DFT results

| compound | symmetry | system | theory | remark | result |
|---|---|---|---|---|---|
| 4H-silicon carbide | P6_3mc, hexagonal | V_{Si}–B_{Si} pair, on the hexagonal site of Si and the hexagonal site of Si, net spin 2 μB at charge -1 and 3 μB at charge -2, in a metastable form at charge -1 | HISS | may be a broken-symmetry spin state; the spin is unsure; the pair isn't bound at some charges; such values missed their lab check | Franck–Condon relaxation energy in charge state -1 after a vertical transition from charge state -2 0.28 eV; mean number of phonons emitted (Huang–Rhys factor) on relaxing in charge state -1 from the charge -2 geometry 4.3; effective mode energy in charge state -1, one-dimensional -1/-2 configuration coordinate 53 meV; Franck–Condon relaxation energy in charge state -2 after a vertical transition from charge state -1 0.27 eV; mean number of phonons emitted (Huang–Rhys factor) on relaxing in charge state -2 from the charge -1 geometry 4.2; effective mode energy in charge state -2, one-dimensional -1/-2 configuration coordinate 51 meV |
| alpha-alumina | - | Os_{Al}, net spin 1 μB at charge -2 and 0 μB at charge -3 | DD-r²SCAN | one charge is never the lowest (negative U); a lower electronic state was found; such values missed their lab check | Franck–Condon relaxation energy in charge state -2 after a vertical transition from charge state -3 3.05 eV; Franck–Condon relaxation energy in charge state -3 after a vertical transition from charge state -2 3.04 eV |
| monoclinic HfO2 | P21/c | interstitial Ru, net spin 2 μB at charge +4 and 1 μB at charge +3 | DFT (r2SCAN) | an unsure charge correction; such values missed their lab check | Franck–Condon relaxation energy in charge state +4 after a vertical transition from charge state +3 0.82 eV; mean number of phonons emitted (Huang–Rhys factor) on relaxing in charge state +4 from the charge +3 geometry 20; effective mode energy in charge state +4, one-dimensional +4/+3 configuration coordinate 32 meV; Franck–Condon relaxation energy in charge state +3 after a vertical transition from charge state +4 0.89 eV; mean number of phonons emitted (Huang–Rhys factor) on relaxing in charge state +3 from the charge +4 geometry 22; effective mode energy in charge state +3, one-dimensional +4/+3 configuration coordinate 33 meV |
| diamond cubic silicon | - | Cl_{i}, net spin 0 μB at charge +1 and 1 μB at charge 0 | DD-r²SCAN | such values missed their lab check | Franck–Condon relaxation energy in charge state +1 after a vertical transition from charge state 0 0.11 eV; mean number of phonons emitted (Huang–Rhys factor) on relaxing in charge state +1 from the charge 0 geometry 4.2; effective mode energy in charge state +1, one-dimensional +1/0 configuration coordinate 26 meV; effective mode energy in charge state 0, one-dimensional +1/0 configuration coordinate 13 meV; 0 K emission peak width (FWHM) for capture of a VBM hole by the 0 charge state 0.16 eV |